compound & symmetry & case & method & remark & result \\
\hline
Ti3Ni4 & R-3 & Rh dopant on a Ni site (14-fold site), on 1 of 16 sublattice sites & TM & - & density of states within about 0.4 eV of the Fermi level 0.827 states/eV per atom \\
RuIr3 & Pm-3m & Cu dopant on an Ir site, on 1 of 24 sublattice sites & HSE06 hybrid DFT & - & density of states within about 0.4 eV of the Fermi level 0.639 states/eV per atom \\
FeCoHfSi2 & I-4m2 & Mn substituting for Co, 1 in 5 & optPBE-vdW & - & density of states within about 0.4 eV of the Fermi level 0.594 states/eV per atom; spin polarisation near the Fermi level -7.99 %; net spin moment of the cell 2.34 μB; largest spin moment on one atom 1.679 μB \\
Hf3Zr2C2N3 & Cm & Cl dopant on a C site (next to 3 Hf and 3 Zr), on 1 of 6 sublattice sites & HSE12 & - & density of states within about 0.4 eV of the Fermi level 0.213 states/eV per atom \\
Ca2Zn3Ga4Si & P-4m2 & neutral Ga on the Zn site (4-fold site), supercell of 30 atoms & HSE06 hybrid DFT & - & density of states within about 0.4 eV of the Fermi level 0.198 states/eV per atom \\
Ru3Sn2S2 & R-3m & - & HISS & - & density of states within about 0.4 eV of the Fermi level 0.599 states/eV per atom \\
NpOS & P4/nmm & neutral Np vacancy, 24-atom cell & r2SCAN meta-GGA & doubtful & density of states within about 0.4 eV of the Fermi level 0.787 states/eV per atom; spin polarisation near the Fermi level 79.26 % \\
ordered Hf0.5Zr0.5V2 & F-43m & Mo dopant on a Hf site, on 1 of 4 sublattice sites & HSE06 hybrid DFT & - & density of states within about 0.4 eV of the Fermi level 1.367 states/eV per atom \\